DFT results

We ran r2SCANh on Li4Ba3Ge2N6 in #12 and found that its calculated bandgap is 2.99 eV.